Computed values

We ran PBE on ZrN [I4/mmm] (at a (001) biaxial strain of -3%) and found that its mean density of states in a window of roughly ±0.4 eV centred on E$_F$ is 0.304 states/eV per atom.